[PBE+D3(BJ)] trigonal GeSSe (space group P3m1, trigonal), P(S) (site 1 of 2), 25% P-doped: lattice parameter c = 11.16 Å, average bond length at the dopant site (3 nearest neighbors) = 2.409 Å, volumetric strain based on volume per atom = -0.583 %